Computed values

DFT (r2SCAN) gives Na3GaSe3 (P21/c) an ε∞ (r2SCAN) of 4.27.

RPBE predicts that the (100) surface of cattierite (CoS₂) has a DFT-RPBE adsorption energy E_ads of C of 3.163 eV, a DFT-RPBE CH₃ adsorption energy of 1.15 eV and a RPBE adsorption energy of C relative to that of CH₃ of 2.01 eV.